Relaxed structures from a DFT study of OH adsorbed on Mo(321) precovered with 2.4 (Cp) per nm²

They can include metastable forms and reference structures, such as a clean host or a free molecule. Learned potentials proposed many of the starting structures, and made any amorphous part.

A slab (C20H21Mo99O), relaxed in rev-vdW-DF2 with the first 45 atoms held:
141
Lattice="13.6343 0 0 -5.9991 12.2436 0 0 0 25" pbc="T T F"
Mo 0 0 6
Mo 2.363 1.36 6
Mo 4.727 2.721 6
Mo 7.09 4.081 6
Mo 9.453 5.442 6
Mo -1.818 6.802 6
Mo 0.545 8.162 6
Mo 2.909 9.523 6
Mo 5.272 10.883 6
Mo 9.271 0.291 6.841
Mo 11.635 1.652 6.841
Mo 0.364 3.012 6.841
Mo 2.727 4.373 6.841
Mo 5.09 5.733 6.841
Mo 7.453 7.093 6.841
Mo -3.818 8.454 6.841
Mo -1.454 9.814 6.841
Mo 0.909 11.175 6.841
Mo 4.908 0.583 7.683
Mo 7.272 1.943 7.683
Mo 9.635 3.304 7.683
Mo -1.636 4.664 7.683
Mo 0.727 6.025 7.683
Mo 3.09 7.385 7.683
Mo 5.454 8.745 7.683
Mo 7.817 10.106 7.683
Mo -3.454 11.466 7.683
Mo 0.545 0.875 8.525
Mo 2.909 2.235 8.525
Mo 5.272 3.595 8.525
Mo 7.635 4.956 8.525
Mo 9.998 6.316 8.525
Mo -1.272 7.677 8.525
Mo 1.091 9.037 8.525
Mo 3.454 10.397 8.525
Mo 5.817 11.758 8.525
Mo 9.817 1.166 9.366
Mo 12.18 2.526 9.366
Mo 0.909 3.887 9.366
Mo 3.272 5.247 9.366
Mo 5.636 6.608 9.366
Mo 7.999 7.968 9.366
Mo -3.272 9.328 9.366
Mo -0.909 10.689 9.366
Mo 1.454 12.049 9.366
Mo 3.099 0.107 10.224
Mo 5.464 1.47 10.222
Mo 7.823 2.848 10.211
Mo 10.18 4.208 10.218
Mo -1.096 5.564 10.246
Mo 1.259 6.907 10.232
Mo 3.62 8.277 10.211
Mo 5.994 9.634 10.204
Mo -5.275 10.996 10.216
Mo 3.484 3.124 11.024
Mo 1.662 9.936 11.032
Mo 12.375 0.416 11.067
Mo 1.116 1.772 11.054
Mo 5.839 4.485 11.068
Mo 8.203 5.86 11.084
Mo -3.062 7.23 11.075
Mo -0.712 8.582 11.095
Mo 4.026 11.298 11.055
Mo -0.908 3.397 11.848
Mo 8.009 0.689 11.868
Mo 10.349 2.082 11.883
Mo 1.466 4.756 11.883
Mo 3.814 6.118 11.858
Mo 6.155 7.491 11.851
Mo 8.534 8.858 11.897
Mo -2.741 10.249 11.88
Mo -0.373 11.557 11.918
Mo 3.675 0.982 12.736
Mo 4.207 9.127 12.734
Mo 6.034 2.31 12.751
Mo 8.35 3.706 12.781
Mo -0.495 6.425 12.845
Mo 1.841 7.809 12.755
Mo 6.541 10.47 12.762
Mo -4.701 11.825 12.756
Mo 10.776 5.063 12.861
Mo 12.895 1.249 13.433
Mo 8.603 6.725 13.442
Mo -0.2 9.451 13.447
Mo 1.613 2.595 13.45
Mo 3.978 4.035 13.528
Mo -2.602 8.113 13.496
Mo 2.184 10.836 13.523
Mo 4.528 12.144 13.55
Mo 6.316 5.344 13.574
Mo 6.245 0.163 14.317
Mo 8.581 1.616 14.297
Mo 10.883 2.98 14.284
Mo -0.236 4.113 14.296
Mo 2.079 5.557 14.315
Mo 4.392 7.048 14.268
Mo 6.712 8.4 14.326
Mo -4.578 9.685 14.286
Mo -2.266 11.089 14.469
C -1.91 6.396 14.907
C 10.842 5.181 15.233
H -2.403 7.355 15.343
C 3.439 11.143 15.543
C 5.157 4.377 15.61
C -0.595 6.143 15.559
H 9.871 5.436 15.691
H 0.11 6.958 15.749
H 2.621 1.366 15.818
C 3.672 4.451 15.812
H 3.962 10.22 15.802
C 1.963 11.239 15.8
C 10.02 0.209 15.888
H 5.698 3.464 15.867
C -1.888 4.244 16.014
C 5.714 5.683 15.974
O 7.751 9.204 15.965
C 3.079 0.411 16.066
C 4.481 0.167 16.233
H 11.068 0.339 16.173
H 5.213 0.986 16.247
C 3.385 5.874 16.208
C 7.711 0.398 16.263
C -0.647 4.939 16.328
H 6.752 5.825 16.28
H 1.51 10.398 16.337
C 8.989 1.075 16.413
H 3.199 3.632 16.364
C 4.66 6.559 16.422
H 7.275 9.955 16.366
H -4.694 11.366 16.45
C -3.613 11.451 16.381
H 11.342 3.521 16.742
C -1.356 11.053 16.69
H 2.529 6.133 16.848
C -2.644 10.466 16.762
H 6.937 0.629 16.997
H -0.424 10.569 16.967
H 9.163 1.902 17.104
H 0.042 4.668 17.128
H 4.804 7.409 17.089
H -2.865 9.446 17.068

A slab (C20H21Mo99O), relaxed in rev-vdW-DF2 with the first 45 atoms held:
141
Lattice="13.6343 0 0 -5.9991 12.2436 0 0 0 25" pbc="T T F"
Mo 0 0 6
Mo 2.363 1.36 6
Mo 4.727 2.721 6
Mo 7.09 4.081 6
Mo 9.453 5.442 6
Mo -1.818 6.802 6
Mo 0.545 8.162 6
Mo 2.909 9.523 6
Mo 5.272 10.883 6
Mo 9.271 0.291 6.841
Mo 11.635 1.652 6.841
Mo 0.364 3.012 6.841
Mo 2.727 4.373 6.841
Mo 5.09 5.733 6.841
Mo 7.453 7.093 6.841
Mo -3.818 8.454 6.841
Mo -1.454 9.814 6.841
Mo 0.909 11.175 6.841
Mo 4.908 0.583 7.683
Mo 7.272 1.943 7.683
Mo 9.635 3.304 7.683
Mo -1.636 4.664 7.683
Mo 0.727 6.025 7.683
Mo 3.09 7.385 7.683
Mo 5.454 8.745 7.683
Mo 7.817 10.106 7.683
Mo -3.454 11.466 7.683
Mo 0.545 0.875 8.525
Mo 2.909 2.235 8.525
Mo 5.272 3.595 8.525
Mo 7.635 4.956 8.525
Mo 9.998 6.316 8.525
Mo -1.272 7.677 8.525
Mo 1.091 9.037 8.525
Mo 3.454 10.397 8.525
Mo 5.817 11.758 8.525
Mo 9.817 1.166 9.366
Mo 12.18 2.526 9.366
Mo 0.909 3.887 9.366
Mo 3.272 5.247 9.366
Mo 5.636 6.608 9.366
Mo 7.999 7.968 9.366
Mo -3.272 9.328 9.366
Mo -0.909 10.689 9.366
Mo 1.454 12.049 9.366
Mo 3.095 0.116 10.225
Mo 5.454 1.479 10.232
Mo 7.823 2.837 10.226
Mo 10.181 4.194 10.225
Mo -1.094 5.56 10.213
Mo 1.271 6.92 10.219
Mo 3.635 8.283 10.222
Mo 5.999 9.639 10.221
Mo -5.268 10.999 10.226
Mo 12.386 0.418 11.037
Mo 1.115 1.771 11.059
Mo 3.471 3.135 11.078
Mo 5.841 4.494 11.061
Mo 8.21 5.867 11.059
Mo -3.061 7.219 11.074
Mo -0.689 8.576 11.065
Mo 1.663 9.955 11.069
Mo 4.033 11.309 11.073
Mo 7.993 0.704 11.899
Mo 10.351 2.039 11.928
Mo -0.904 3.414 11.867
Mo 1.431 4.776 11.874
Mo 3.816 6.137 11.874
Mo 6.144 7.486 11.895
Mo 8.53 8.847 11.89
Mo -2.731 10.207 11.888
Mo -0.391 11.566 11.907
Mo 6.542 10.498 12.744
Mo 3.63 0.978 12.792
Mo 6.04 2.319 12.756
Mo 8.383 3.692 12.761
Mo 10.754 5.045 12.78
Mo -0.524 6.415 12.78
Mo 1.877 7.772 12.766
Mo 4.188 9.14 12.763
Mo -4.679 11.814 12.753
Mo 3.994 4.017 13.443
Mo 6.338 5.343 13.431
Mo -0.205 9.397 13.444
Mo 12.9 1.296 13.512
Mo 1.614 2.6 13.54
Mo 8.671 6.704 13.453
Mo -2.587 8.072 13.45
Mo 2.174 10.831 13.463
Mo 4.506 12.144 13.461
Mo 6.188 0.122 14.202
Mo 2.034 5.633 14.199
Mo 10.966 2.908 14.321
Mo -0.357 4.305 14.304
Mo 6.736 8.352 14.298
Mo -4.577 9.677 14.264
Mo 8.495 1.601 14.499
Mo 4.351 6.976 14.476
Mo -2.214 10.947 14.48
C 0.56 1.607 15.52
H 1.119 0.7 15.745
C 12.724 1.661 15.793
H 7.283 4.085 15.808
C 1.115 2.93 15.873
O 7.736 9.413 15.901
C 7.785 3.16 16.079
H 7.259 10.246 16.081
C 9.201 3 16.236
H 2.156 3.068 16.177
H 9.89 3.855 16.197
H 2.347 8.507 16.197
H 12.277 0.804 16.309
C -1.199 3.05 16.262
C 3.229 7.887 16.338
H -0.441 9.221 16.32
C -1.19 10.014 16.342
C -0.92 11.432 16.317
C 7.162 1.93 16.435
C 0.059 3.762 16.409
C 3.241 6.45 16.434
C 4.566 8.352 16.445
H 4.866 9.397 16.434
H 0.093 11.842 16.438
H 6.085 1.789 16.515
C -2.165 12.123 16.545
H 3.699 0.956 16.601
H 2.358 5.821 16.629
C 4.612 6.043 16.613
C 5.425 7.215 16.611
C -2.59 9.846 16.565
C 9.442 1.667 16.723
H -3.107 8.897 16.702
C -3.181 11.142 16.683
C 8.192 1.012 16.824
H 4.959 5.025 16.769
H 6.495 7.245 16.816
H -4.227 11.332 16.907
H 10.397 1.239 17.009
H 11.648 3.267 16.986
H 0.208 4.596 17.097
H 2.058 12.23 17.159

A slab (C20H21Mo99O), relaxed in rev-vdW-DF2 with the first 45 atoms held:
141
Lattice="13.6343 0 0 -5.9991 12.2436 0 0 0 25" pbc="T T F"
Mo 0 0 6
Mo 2.363 1.36 6
Mo 4.727 2.721 6
Mo 7.09 4.081 6
Mo 9.453 5.442 6
Mo -1.818 6.802 6
Mo 0.545 8.162 6
Mo 2.909 9.523 6
Mo 5.272 10.883 6
Mo 9.271 0.291 6.841
Mo 11.635 1.652 6.841
Mo 0.364 3.012 6.841
Mo 2.727 4.373 6.841
Mo 5.09 5.733 6.841
Mo 7.453 7.093 6.841
Mo -3.818 8.454 6.841
Mo -1.454 9.814 6.841
Mo 0.909 11.175 6.841
Mo 4.908 0.583 7.683
Mo 7.272 1.943 7.683
Mo 9.635 3.304 7.683
Mo -1.636 4.664 7.683
Mo 0.727 6.025 7.683
Mo 3.09 7.385 7.683
Mo 5.454 8.745 7.683
Mo 7.817 10.106 7.683
Mo -3.454 11.466 7.683
Mo 0.545 0.875 8.525
Mo 2.909 2.235 8.525
Mo 5.272 3.595 8.525
Mo 7.635 4.956 8.525
Mo 9.998 6.316 8.525
Mo -1.272 7.677 8.525
Mo 1.091 9.037 8.525
Mo 3.454 10.397 8.525
Mo 5.817 11.758 8.525
Mo 9.817 1.166 9.366
Mo 12.18 2.526 9.366
Mo 0.909 3.887 9.366
Mo 3.272 5.247 9.366
Mo 5.636 6.608 9.366
Mo 7.999 7.968 9.366
Mo -3.272 9.328 9.366
Mo -0.909 10.689 9.366
Mo 1.454 12.049 9.366
Mo 3.09 0.121 10.205
Mo 5.449 1.482 10.221
Mo 7.824 2.838 10.228
Mo 10.179 4.193 10.227
Mo -1.097 5.559 10.217
Mo 1.268 6.922 10.218
Mo 3.629 8.281 10.223
Mo 6 9.636 10.222
Mo -5.272 10.994 10.22
Mo 12.381 0.414 11.031
Mo -3.065 7.21 11.044
Mo 1.115 1.768 11.067
Mo 3.471 3.14 11.081
Mo 5.846 4.497 11.061
Mo 8.21 5.867 11.065
Mo -0.704 8.572 11.068
Mo 1.645 9.942 11.082
Mo 4.029 11.299 11.07
Mo 7.993 0.698 11.882
Mo 10.353 2.038 11.925
Mo -0.911 3.409 11.868
Mo 1.434 4.772 11.872
Mo 3.813 6.142 11.876
Mo 6.143 7.484 11.882
Mo 8.548 8.842 11.89
Mo -2.727 10.21 11.863
Mo -0.38 11.583 11.867
Mo 6.57 10.482 12.746
Mo -4.704 11.826 12.739
Mo 3.629 0.984 12.793
Mo 6.047 2.331 12.758
Mo 8.392 3.699 12.768
Mo 10.747 5.068 12.769
Mo -0.527 6.407 12.75
Mo 1.857 7.775 12.783
Mo 4.193 9.135 12.76
Mo 3.991 4.02 13.44
Mo 6.336 5.349 13.436
Mo 4.506 12.126 13.443
Mo 12.903 1.282 13.524
Mo 8.668 6.721 13.451
Mo -2.577 8.119 13.541
Mo 2.165 10.83 13.454
Mo 1.599 2.6 13.57
Mo -0.232 9.416 13.556
Mo 6.191 0.208 14.191
Mo 2.031 5.638 14.203
Mo 10.962 2.867 14.299
Mo -0.356 4.297 14.286
Mo 6.746 8.363 14.292
Mo -2.186 11.11 14.3
Mo -4.498 9.684 14.36
Mo 8.5 1.545 14.489
Mo 4.345 6.972 14.475
C 0.497 1.631 15.565
C -1.378 8.446 15.598
H 1.05 0.727 15.826
C 12.651 1.685 15.796
H -0.862 7.518 15.85
C -2.849 8.569 15.843
C 1.041 2.955 15.924
O 7.687 9.369 15.91
C -0.776 9.751 15.917
H 6.839 3.593 15.965
H 7.242 10.221 16.086
C 7.5 2.764 16.2
C -1.284 3.087 16.234
H 2.078 3.095 16.239
H 2.41 8.572 16.193
H 0.271 9.867 16.21
H 12.204 0.837 16.325
C 7.098 1.388 16.336
C 3.26 7.911 16.337
C -3.087 9.983 16.275
H 6.05 1.056 16.436
C 8.902 2.841 16.441
C -0.027 3.792 16.421
C 3.199 6.473 16.413
H -3.357 7.748 16.359
C -1.798 10.645 16.421
H 9.467 3.772 16.479
C 4.617 8.306 16.465
H 4.97 9.334 16.482
H 2.281 5.889 16.602
C 4.546 5.998 16.611
C 5.415 7.126 16.632
C 8.267 0.632 16.697
C 9.37 1.519 16.752
H 4.837 4.962 16.758
H 6.485 7.101 16.831
H 11.52 3.332 16.903
H -3.908 10.247 16.945
H 2.301 11.809 16.903
H 10.378 1.243 17.042
H 0.105 4.644 17.089
H -1.614 11.484 17.093

A slab (C20H21Mo99O), relaxed in rev-vdW-DF2 with the first 45 atoms held:
141
Lattice="13.6343 0 0 -5.9991 12.2436 0 0 0 25" pbc="T T F"
Mo 0 0 6
Mo 2.363 1.36 6
Mo 4.727 2.721 6
Mo 7.09 4.081 6
Mo 9.453 5.442 6
Mo -1.818 6.802 6
Mo 0.545 8.162 6
Mo 2.909 9.523 6
Mo 5.272 10.883 6
Mo 9.271 0.291 6.841
Mo 11.635 1.652 6.841
Mo 0.364 3.012 6.841
Mo 2.727 4.373 6.841
Mo 5.09 5.733 6.841
Mo 7.453 7.093 6.841
Mo -3.818 8.454 6.841
Mo -1.454 9.814 6.841
Mo 0.909 11.175 6.841
Mo 4.908 0.583 7.683
Mo 7.272 1.943 7.683
Mo 9.635 3.304 7.683
Mo -1.636 4.664 7.683
Mo 0.727 6.025 7.683
Mo 3.09 7.385 7.683
Mo 5.454 8.745 7.683
Mo 7.817 10.106 7.683
Mo -3.454 11.466 7.683
Mo 0.545 0.875 8.525
Mo 2.909 2.235 8.525
Mo 5.272 3.595 8.525
Mo 7.635 4.956 8.525
Mo 9.998 6.316 8.525
Mo -1.272 7.677 8.525
Mo 1.091 9.037 8.525
Mo 3.454 10.397 8.525
Mo 5.817 11.758 8.525
Mo 9.817 1.166 9.366
Mo 12.18 2.526 9.366
Mo 0.909 3.887 9.366
Mo 3.272 5.247 9.366
Mo 5.636 6.608 9.366
Mo 7.999 7.968 9.366
Mo -3.272 9.328 9.366
Mo -0.909 10.689 9.366
Mo 1.454 12.049 9.366
Mo 3.09 0.121 10.205
Mo 5.449 1.481 10.221
Mo 7.824 2.838 10.228
Mo 10.18 4.193 10.227
Mo -1.097 5.559 10.218
Mo 1.268 6.922 10.219
Mo 3.629 8.281 10.223
Mo 6 9.636 10.222
Mo -5.272 10.993 10.22
Mo 12.381 0.414 11.03
Mo -3.065 7.21 11.044
Mo 1.116 1.768 11.066
Mo 3.471 3.14 11.08
Mo 5.846 4.497 11.061
Mo 8.21 5.867 11.065
Mo -0.704 8.572 11.068
Mo 1.645 9.941 11.082
Mo 4.029 11.299 11.07
Mo 7.994 0.697 11.882
Mo 10.354 2.038 11.925
Mo -0.91 3.409 11.869
Mo 1.434 4.772 11.873
Mo 3.814 6.142 11.876
Mo 6.144 7.483 11.882
Mo 8.548 8.842 11.889
Mo -2.727 10.209 11.863
Mo -0.38 11.583 11.868
Mo 6.57 10.482 12.745
Mo -4.704 11.826 12.738
Mo 3.629 0.983 12.793
Mo 6.048 2.331 12.758
Mo 8.393 3.698 12.767
Mo 10.748 5.067 12.771
Mo -0.526 6.406 12.751
Mo 1.857 7.774 12.784
Mo 4.194 9.134 12.761
Mo 3.993 4.018 13.439
Mo 6.336 5.348 13.436
Mo 4.507 12.125 13.443
Mo 12.904 1.281 13.523
Mo 8.668 6.72 13.452
Mo -2.577 8.119 13.541
Mo 2.166 10.829 13.454
Mo 1.6 2.598 13.569
Mo -0.232 9.415 13.556
Mo 6.191 0.207 14.191
Mo 2.031 5.635 14.203
Mo 10.962 2.868 14.3
Mo -0.354 4.295 14.288
Mo 6.747 8.36 14.292
Mo -2.185 11.11 14.3
Mo -4.498 9.685 14.359
Mo 8.5 1.543 14.487
Mo 4.345 6.967 14.475
C 0.502 1.625 15.562
C -1.378 8.447 15.598
H 1.056 0.719 15.821
C 12.656 1.678 15.795
C -2.848 8.57 15.843
C 1.046 2.947 15.921
H -0.861 7.519 15.851
O 7.682 9.38 15.905
C -0.776 9.752 15.917
H 6.885 3.625 15.962
H 7.233 10.232 16.072
C 7.527 2.78 16.195
C -1.278 3.078 16.237
H 2.084 3.087 16.236
H 2.363 8.501 16.215
H 0.271 9.869 16.21
H 12.21 0.829 16.324
C 7.093 1.414 16.334
C 3.238 7.87 16.349
C -3.087 9.983 16.275
H 6.038 1.104 16.429
C 8.931 2.824 16.435
C -0.021 3.784 16.421
C 3.228 6.43 16.422
H -3.356 7.748 16.359
C -1.799 10.646 16.421
H 9.514 3.744 16.479
C 4.58 8.312 16.465
H 4.899 9.352 16.472
H 2.334 5.813 16.614
C 4.592 6.002 16.604
C 5.421 7.161 16.62
C 8.244 0.631 16.696
C 9.368 1.492 16.748
H 4.921 4.977 16.749
H 6.492 7.173 16.819
H 11.53 3.319 16.912
H -3.909 10.248 16.944
H 2.252 11.807 16.902
H 10.371 1.192 17.035
H 0.112 4.635 17.091
H -1.615 11.486 17.092

A slab (C20H20Mo99), relaxed in rev-vdW-DF2 with the first 45 atoms held:
139
Lattice="13.6343 0 0 -5.9991 12.2436 0 0 0 25" pbc="T T F"
Mo 0 0 6
Mo 2.363 1.36 6
Mo 4.727 2.721 6
Mo 7.09 4.081 6
Mo 9.453 5.442 6
Mo -1.818 6.802 6
Mo 0.545 8.162 6
Mo 2.909 9.523 6
Mo 5.272 10.883 6
Mo 9.271 0.291 6.841
Mo 11.635 1.652 6.841
Mo 0.364 3.012 6.841
Mo 2.727 4.373 6.841
Mo 5.09 5.733 6.841
Mo 7.453 7.093 6.841
Mo -3.818 8.454 6.841
Mo -1.454 9.814 6.841
Mo 0.909 11.175 6.841
Mo 4.908 0.583 7.683
Mo 7.272 1.943 7.683
Mo 9.635 3.304 7.683
Mo -1.636 4.664 7.683
Mo 0.727 6.025 7.683
Mo 3.09 7.385 7.683
Mo 5.454 8.745 7.683
Mo 7.817 10.106 7.683
Mo -3.454 11.466 7.683
Mo 0.545 0.875 8.525
Mo 2.909 2.235 8.525
Mo 5.272 3.595 8.525
Mo 7.635 4.956 8.525
Mo 9.998 6.316 8.525
Mo -1.272 7.677 8.525
Mo 1.091 9.037 8.525
Mo 3.454 10.397 8.525
Mo 5.817 11.758 8.525
Mo 9.817 1.166 9.366
Mo 12.18 2.526 9.366
Mo 0.909 3.887 9.366
Mo 3.272 5.247 9.366
Mo 5.636 6.608 9.366
Mo 7.999 7.968 9.366
Mo -3.272 9.328 9.366
Mo -0.909 10.689 9.366
Mo 1.454 12.049 9.366
Mo 3.096 0.117 10.224
Mo 5.454 1.48 10.232
Mo 7.823 2.834 10.223
Mo 10.182 4.191 10.223
Mo -1.088 5.558 10.213
Mo 1.273 6.921 10.219
Mo 3.642 8.28 10.226
Mo 6.001 9.639 10.224
Mo -5.272 11.003 10.223
Mo 12.381 0.416 11.039
Mo 1.115 1.773 11.059
Mo 3.472 3.136 11.078
Mo 5.841 4.498 11.062
Mo 8.21 5.863 11.06
Mo -3.057 7.214 11.068
Mo -0.689 8.579 11.063
Mo 1.663 9.955 11.069
Mo 4.034 11.31 11.074
Mo 7.99 0.704 11.9
Mo 10.35 2.038 11.928
Mo -0.906 3.413 11.865
Mo 1.442 4.782 11.891
Mo 3.82 6.139 11.879
Mo 6.166 7.5 11.924
Mo 8.544 8.854 11.872
Mo -2.736 10.209 11.884
Mo -0.394 11.566 11.91
Mo -4.681 11.838 12.741
Mo 3.628 0.982 12.788
Mo 6.041 2.318 12.759
Mo 8.386 3.688 12.764
Mo 10.751 5.045 12.783
Mo -0.532 6.42 12.783
Mo 1.871 7.774 12.762
Mo 4.175 9.147 12.765
Mo 6.555 10.512 12.773
Mo 3.998 4.016 13.449
Mo 6.343 5.326 13.446
Mo -2.573 8.058 13.445
Mo -0.202 9.396 13.442
Mo 12.901 1.305 13.511
Mo 1.615 2.601 13.54
Mo 8.684 6.69 13.465
Mo 2.163 10.832 13.464
Mo 4.503 12.147 13.463
Mo 6.174 0.124 14.21
Mo 2.026 5.629 14.205
Mo 6.781 8.349 14.235
Mo -4.574 9.646 14.229
Mo 10.968 2.904 14.326
Mo -0.361 4.312 14.297
Mo 8.495 1.588 14.495
Mo 4.332 6.962 14.464
Mo -2.222 10.942 14.461
C 0.548 1.623 15.518
H 1.093 0.711 15.753
C 12.712 1.689 15.794
H 7.262 4.04 15.815
C 1.114 2.941 15.868
C 7.77 3.119 16.088
H 3.786 9.503 16.067
H 2.157 3.071 16.171
H 9.871 3.823 16.227
C 4.032 8.459 16.241
H 12.266 0.832 16.307
C 9.185 2.966 16.253
C -1.198 3.081 16.263
C 5.364 7.905 16.288
H -0.511 9.21 16.345
C -1.274 9.988 16.344
C 7.149 1.881 16.423
C 0.067 3.785 16.405
H 6.295 8.503 16.422
C -1.032 11.41 16.363
H 6.072 1.741 16.5
C 3.112 7.397 16.465
H 2.028 7.5 16.509
C -2.683 9.789 16.494
H -0.038 11.843 16.526
C -2.3 12.075 16.531
H 3.542 0.905 16.597
C 5.244 6.497 16.584
H -3.182 8.824 16.605
C -3.307 11.072 16.6
C 9.43 1.628 16.723
C 3.857 6.192 16.679
C 8.182 0.963 16.808
H 6.07 5.816 16.767
H -4.368 11.241 16.779
H 3.437 5.219 16.93
H 10.386 1.201 17.008
H 11.651 3.306 16.987
H 0.228 4.618 17.091
H 2.05 12.176 17.127
